DFT results

According to DFT-r2SCAN, 2H-copper scandium oxide [No. 194] has a density of 4.59 g/cm^3, an E$_{compound}$ − E$_{competing}$ phases of 12 meV/atom and an E$_{coh}$ of 5.99 eV per atom. According to DFT-HSE06, Al$_4$Ge$_2$O$_8$(OH)F$_3$ [No. 7] has a theoretical E$_g$^dir of 6.29 eV. At the DFT-r2SCAN level, the InRuO$_4$ (11-1) surface [No. 14] shows a r2SCAN E$_{ads}$(H$_2$, molecular) of -0.14 eV. At the DFT-HSE06 level, Sr$_2$SiTe$_2$Se$_2$ [No. 11] shows a theoretical band gap E$_g$ of 1.78 eV.